Computed values

- gaseous Mo(C4H6), name: (butadiene)molybdenum: ωB97M-V//ωB97X-D3(BJ) (remark: a ground state's spin is unsure) energy change of the cation on relaxation from the neutral geometry -0.34 eV, anion relaxation energy (E$_{relaxed}$ − E$_{neutral}$ geometry) -0.06 eV